Computed values

According to DFT-HSE06, a nearest-neighbor Mn_Ga–Si_Ga pair in wurtzite gallium nitride (space group P6₃mc, hexagonal) (charge 0, spin 5/2, about Cs symmetry, nucleus: Ga with 4 N at 1.91 to 1.97 Å, 3.19 Å from the atom with the most spin, mean of 2 alike) has a ⁶⁹Ga quadrupole coupling constant of -11.2 MHz, a η_EFG of 0.21, an integrated spin magnetization in the atom's Voronoi volume of 0.007 electrons, a s contribution to the site's PAW-sphere spin magnetisation of 0.002 electrons, an integrated p spin density inside the atomic PAW sphere of 0.003 electrons and a d-projected spin magnetization within the atom's PAW sphere of 0.002 electrons.
According to PBEsol on HSE06 geometries, a nearest-neighbor N_O–Liᵢ pair in β-gallium oxide (charge +1, spin 1/2, on the O site with 3 Ga at a mean 1.87 Å, about C1 symmetry, nucleus: Ga with 3 O at 1.84 to 1.87 Å and 1 N at 1.89 Å, 1.89 Å from the atom with the most spin) has a ⁶⁹Ga quadrupole coupling constant of 15.4 MHz and an integrated spin magnetization in the atom's Voronoi volume of 0.001 electrons.
According to r2SCAN on HSE06 geometries, a nearest-neighbor Li_Zn–Fᵢ pair in monoclinic IGZO (space group P2/m, monoclinic) (Ga and Zn ordered in rows, charge +1, spin 3/2, about C1 symmetry, nucleus: Ga with 5 O at 1.85 to 2.07 Å, 4.31 Å from the atom with the most spin) has a ⁶⁹Ga quadrupole coupling constant of 10.3 MHz and an integrated spin magnetization in the atom's Voronoi volume of -0.011 electrons.